Relaxed structures from a DFT study of CO2 adsorbed on Ir(211) precovered with 9.1 CO per nm²

They can include metastable forms and reference structures, such as a clean host or a free molecule. Learned potentials proposed many of the starting structures, and made any amorphous part.

A slab (C11Ir72O12), relaxed in rev-vdW-DF2 with the first 36 atoms held:
95
Lattice="10.5678 0 0 -2.1136 10.3543 0 0 0 27.5" pbc="T T F"
Ir 9.511 0.863 6
Ir 7.397 2.589 6
Ir 5.284 4.314 6
Ir 3.17 6.04 6
Ir 1.057 7.766 6
Ir -1.057 9.492 6
Ir 3.523 0 6.788
Ir 1.409 1.726 6.788
Ir -0.705 3.451 6.788
Ir 7.75 5.177 6.788
Ir 5.636 6.903 6.788
Ir 3.523 8.629 6.788
Ir 5.988 0.863 7.575
Ir 3.875 2.589 7.575
Ir 1.761 4.314 7.575
Ir -0.352 6.04 7.575
Ir 8.102 7.766 7.575
Ir 5.988 9.492 7.575
Ir 0 0 8.363
Ir 8.454 1.726 8.363
Ir 6.341 3.451 8.363
Ir 4.227 5.177 8.363
Ir 2.114 6.903 8.363
Ir 0 8.629 8.363
Ir 2.466 0.863 9.151
Ir 0.352 2.589 9.151
Ir 8.806 4.314 9.151
Ir 6.693 6.04 9.151
Ir 4.579 7.766 9.151
Ir 2.466 9.492 9.151
Ir 7.045 0 9.938
Ir 4.932 1.726 9.938
Ir 2.818 3.451 9.938
Ir 0.705 5.177 9.938
Ir -1.409 6.903 9.938
Ir 7.045 8.629 9.938
Ir 9.497 0.846 10.708
Ir 7.388 2.585 10.71
Ir 5.281 4.304 10.707
Ir 3.156 6.023 10.707
Ir 1.048 7.763 10.709
Ir -1.057 9.48 10.71
Ir 1.401 1.715 11.482
Ir 9.856 3.446 11.483
Ir 7.734 5.166 11.511
Ir 5.632 6.895 11.478
Ir 3.516 8.622 11.475
Ir 1.4 10.339 11.52
Ir 5.974 0.86 12.299
Ir 3.87 2.579 12.296
Ir 1.766 4.32 12.293
Ir -0.363 6.035 12.299
Ir 8.107 7.751 12.298
Ir 5.993 9.497 12.295
Ir -0.006 8.615 13.05
Ir 10.562 0.015 13.078
Ir 8.467 1.719 13.068
Ir 6.326 3.44 13.055
Ir 4.22 5.193 13.064
Ir 2.122 6.893 13.078
Ir 0.341 2.569 13.767
Ir 4.571 7.753 13.758
Ir 2.405 0.828 13.976
Ir 8.76 4.239 13.979
Ir 6.623 6.014 13.978
Ir 2.449 9.415 13.987
Ir 7.065 0.009 14.587
Ir 4.938 1.738 14.601
Ir 2.85 3.501 14.588
Ir 0.671 5.122 14.609
Ir -1.367 6.951 14.602
Ir 7.054 8.651 14.589
C 8.28 3.732 15.691
C 2.312 8.789 15.726
C 2.077 0.423 15.75
C 6.163 5.803 15.76
C 3.131 4.062 16.343
C 7.206 0.238 16.43
C 0.497 4.872 16.446
C -0.927 7.277 16.381
C 7.238 8.766 16.44
C 4.914 1.876 16.459
O 7.943 3.455 16.76
O 2.265 8.405 16.814
O 1.949 0.153 16.865
O 5.903 5.718 16.881
O 10.136 1.649 17.081
O 3.336 4.461 17.408
O -0.62 7.529 17.466
O 7.312 0.39 17.571
O 4.888 1.948 17.613
O 0.344 4.67 17.574
O 7.351 8.849 17.588
C 10.085 1.646 18.253
O 10.036 1.643 19.417

A slab (C11Ir72O12), relaxed in rev-vdW-DF2 with the first 36 atoms held:
95
Lattice="10.5678 0 0 -2.1136 10.3543 0 0 0 27.5" pbc="T T F"
Ir 9.511 0.863 6
Ir 7.397 2.589 6
Ir 5.284 4.314 6
Ir 3.17 6.04 6
Ir 1.057 7.766 6
Ir -1.057 9.492 6
Ir 3.523 0 6.788
Ir 1.409 1.726 6.788
Ir -0.705 3.451 6.788
Ir 7.75 5.177 6.788
Ir 5.636 6.903 6.788
Ir 3.523 8.629 6.788
Ir 5.988 0.863 7.575
Ir 3.875 2.589 7.575
Ir 1.761 4.314 7.575
Ir -0.352 6.04 7.575
Ir 8.102 7.766 7.575
Ir 5.988 9.492 7.575
Ir 0 0 8.363
Ir 8.454 1.726 8.363
Ir 6.341 3.451 8.363
Ir 4.227 5.177 8.363
Ir 2.114 6.903 8.363
Ir 0 8.629 8.363
Ir 2.466 0.863 9.151
Ir 0.352 2.589 9.151
Ir 8.806 4.314 9.151
Ir 6.693 6.04 9.151
Ir 4.579 7.766 9.151
Ir 2.466 9.492 9.151
Ir 7.045 0 9.938
Ir 4.932 1.726 9.938
Ir 2.818 3.451 9.938
Ir 0.705 5.177 9.938
Ir -1.409 6.903 9.938
Ir 7.045 8.629 9.938
Ir 9.497 0.846 10.708
Ir 7.388 2.585 10.71
Ir 5.281 4.304 10.707
Ir 3.156 6.023 10.707
Ir 1.048 7.763 10.709
Ir -1.057 9.48 10.71
Ir 1.401 1.715 11.482
Ir 9.856 3.446 11.483
Ir 7.734 5.165 11.511
Ir 5.632 6.895 11.478
Ir 3.516 8.622 11.475
Ir 1.399 10.339 11.52
Ir 5.974 0.86 12.299
Ir 3.87 2.579 12.296
Ir 1.766 4.32 12.293
Ir -0.363 6.036 12.299
Ir 8.106 7.751 12.298
Ir 5.993 9.497 12.295
Ir -0.006 8.615 13.05
Ir 10.561 0.015 13.078
Ir 8.468 1.719 13.068
Ir 6.326 3.44 13.055
Ir 4.22 5.193 13.064
Ir 2.122 6.893 13.078
Ir 0.341 2.569 13.767
Ir 4.571 7.753 13.759
Ir 2.404 0.828 13.976
Ir 8.76 4.239 13.979
Ir 6.623 6.014 13.978
Ir 2.449 9.415 13.987
Ir 7.065 0.01 14.587
Ir 4.938 1.738 14.601
Ir 2.849 3.501 14.588
Ir 0.672 5.122 14.609
Ir -1.367 6.951 14.602
Ir 7.053 8.65 14.589
C 8.284 3.729 15.691
C 2.311 8.791 15.726
C 2.073 0.425 15.75
C 6.164 5.799 15.759
C 3.129 4.061 16.343
C 7.207 0.239 16.43
C 0.497 4.879 16.448
C -0.929 7.282 16.38
C 7.23 8.76 16.442
C 4.913 1.875 16.459
O 7.949 3.45 16.76
O 2.263 8.408 16.815
O 1.943 0.155 16.865
O 5.905 5.71 16.881
O 10.146 1.656 17.155
O 3.334 4.458 17.409
O -0.622 7.537 17.465
O 7.311 0.392 17.572
O 4.886 1.947 17.613
O 0.345 4.682 17.576
O 7.339 8.837 17.59
C 10.065 1.654 18.325
O 9.986 1.653 19.487

A slab (C11Ir72O12), relaxed in rev-vdW-DF2 with the first 36 atoms held:
95
Lattice="10.5678 0 0 -2.1136 10.3543 0 0 0 27.5" pbc="T T F"
Ir 9.511 0.863 6
Ir 7.397 2.589 6
Ir 5.284 4.314 6
Ir 3.17 6.04 6
Ir 1.057 7.766 6
Ir -1.057 9.492 6
Ir 3.523 0 6.788
Ir 1.409 1.726 6.788
Ir -0.705 3.451 6.788
Ir 7.75 5.177 6.788
Ir 5.636 6.903 6.788
Ir 3.523 8.629 6.788
Ir 5.988 0.863 7.575
Ir 3.875 2.589 7.575
Ir 1.761 4.314 7.575
Ir -0.352 6.04 7.575
Ir 8.102 7.766 7.575
Ir 5.988 9.492 7.575
Ir 0 0 8.363
Ir 8.454 1.726 8.363
Ir 6.341 3.451 8.363
Ir 4.227 5.177 8.363
Ir 2.114 6.903 8.363
Ir 0 8.629 8.363
Ir 2.466 0.863 9.151
Ir 0.352 2.589 9.151
Ir 8.806 4.314 9.151
Ir 6.693 6.04 9.151
Ir 4.579 7.766 9.151
Ir 2.466 9.492 9.151
Ir 7.045 0 9.938
Ir 4.932 1.726 9.938
Ir 2.818 3.451 9.938
Ir 0.705 5.177 9.938
Ir -1.409 6.903 9.938
Ir 7.045 8.629 9.938
Ir 9.496 0.846 10.707
Ir 7.388 2.584 10.71
Ir 5.282 4.304 10.708
Ir 3.157 6.024 10.707
Ir 1.048 7.763 10.71
Ir -1.058 9.48 10.711
Ir 1.401 1.716 11.478
Ir 9.856 3.446 11.479
Ir 7.736 5.164 11.511
Ir 5.632 6.894 11.48
Ir 3.516 8.622 11.477
Ir 1.398 10.34 11.521
Ir 5.974 0.86 12.3
Ir 3.87 2.578 12.296
Ir 1.765 4.321 12.292
Ir -0.365 6.037 12.299
Ir 8.104 7.752 12.299
Ir 5.992 9.497 12.296
Ir -0.007 8.615 13.049
Ir 10.558 0.013 13.077
Ir 8.467 1.718 13.067
Ir 6.327 3.439 13.057
Ir 4.22 5.193 13.064
Ir 2.123 6.894 13.079
Ir 0.34 2.572 13.762
Ir 4.571 7.752 13.762
Ir 2.4 0.83 13.976
Ir 8.768 4.237 13.975
Ir 6.627 6.006 13.976
Ir 2.446 9.418 13.987
Ir 7.066 0.013 14.586
Ir 4.931 1.732 14.604
Ir 2.85 3.503 14.588
Ir 0.679 5.132 14.606
Ir -1.367 6.952 14.602
Ir 7.04 8.636 14.593
C 1.924 0.481 15.727
C 8.391 3.667 15.697
C 2.272 8.839 15.738
C 6.218 5.715 15.758
C 3.159 4.068 16.337
C 7.233 0.277 16.428
C -0.95 7.321 16.378
C 4.867 1.82 16.465
C 0.535 4.941 16.453
C 7.133 8.665 16.458
O 1.653 0.261 16.828
O 8.149 3.333 16.774
O 2.194 8.493 16.836
O 6 5.569 16.882
O 3.381 4.474 17.396
O -0.654 7.6 17.46
O 7.353 0.449 17.563
O 4.808 1.851 17.619
O 0.407 4.776 17.59
O 7.18 8.668 17.611
O 10.115 1.74 18.48
C 0.585 1.979 18.964
O 1.626 2.219 19.437

A slab (C11Ir72O12), relaxed in rev-vdW-DF2 with the first 36 atoms held:
95
Lattice="10.5678 0 0 -2.1136 10.3543 0 0 0 27.5" pbc="T T F"
Ir 9.511 0.863 6
Ir 7.397 2.589 6
Ir 5.284 4.314 6
Ir 3.17 6.04 6
Ir 1.057 7.766 6
Ir -1.057 9.492 6
Ir 3.523 0 6.788
Ir 1.409 1.726 6.788
Ir -0.705 3.451 6.788
Ir 7.75 5.177 6.788
Ir 5.636 6.903 6.788
Ir 3.523 8.629 6.788
Ir 5.988 0.863 7.575
Ir 3.875 2.589 7.575
Ir 1.761 4.314 7.575
Ir -0.352 6.04 7.575
Ir 8.102 7.766 7.575
Ir 5.988 9.492 7.575
Ir 0 0 8.363
Ir 8.454 1.726 8.363
Ir 6.341 3.451 8.363
Ir 4.227 5.177 8.363
Ir 2.114 6.903 8.363
Ir 0 8.629 8.363
Ir 2.466 0.863 9.151
Ir 0.352 2.589 9.151
Ir 8.806 4.314 9.151
Ir 6.693 6.04 9.151
Ir 4.579 7.766 9.151
Ir 2.466 9.492 9.151
Ir 7.045 0 9.938
Ir 4.932 1.726 9.938
Ir 2.818 3.451 9.938
Ir 0.705 5.177 9.938
Ir -1.409 6.903 9.938
Ir 7.045 8.629 9.938
Ir 9.496 0.845 10.707
Ir 7.387 2.584 10.71
Ir 5.282 4.304 10.708
Ir 3.157 6.024 10.706
Ir 1.047 7.764 10.71
Ir -1.058 9.48 10.71
Ir 1.401 1.717 11.477
Ir 9.856 3.447 11.477
Ir 7.737 5.163 11.511
Ir 5.632 6.894 11.482
Ir 3.515 8.621 11.479
Ir 1.398 10.341 11.523
Ir 5.974 0.861 12.3
Ir 3.87 2.578 12.296
Ir 1.765 4.322 12.292
Ir -0.366 6.038 12.3
Ir 8.104 7.754 12.298
Ir 5.991 9.497 12.296
Ir -0.007 8.616 13.05
Ir 10.557 0.012 13.076
Ir 8.467 1.719 13.066
Ir 6.328 3.438 13.059
Ir 4.221 5.192 13.063
Ir 2.124 6.895 13.08
Ir 0.34 2.575 13.76
Ir 4.57 7.751 13.763
Ir 2.398 0.831 13.978
Ir 8.773 4.236 13.978
Ir 6.63 6.002 13.975
Ir 2.444 9.419 13.988
Ir 7.068 0.017 14.587
Ir 4.928 1.731 14.606
Ir 2.851 3.507 14.587
Ir 0.685 5.14 14.602
Ir -1.366 6.954 14.601
Ir 7.032 8.628 14.594
C 1.854 0.497 15.714
C 8.475 3.656 15.71
C 2.257 8.859 15.743
C 6.262 5.67 15.757
C 3.186 4.103 16.322
C 7.269 0.329 16.415
C -0.973 7.357 16.376
C 4.846 1.804 16.464
C 0.567 5.008 16.462
C 7.068 8.619 16.46
O 1.517 0.288 16.799
O 8.307 3.31 16.798
O 2.167 8.528 16.845
O 6.079 5.492 16.883
O 3.434 4.535 17.363
O 7.425 0.541 17.54
O -0.691 7.658 17.455
O 4.772 1.822 17.618
O 0.458 4.894 17.605
O 7.076 8.593 17.615
O 1.784 2.383 19.027
C 2.242 1.41 19.49
O 2.699 0.438 19.949
